Formula  Symmetry  System  Functional  Remark  Total spin magnetic moment of the cell [μ_B]  Maximum spin magnetic moment on a single atom [μ_B]
ordered Cd0.5Mg0.5S0.5Se0.5  No. 160  neutral H_i center, simulation box of 28 atoms  PBEsol  doubtful  0.092  0.015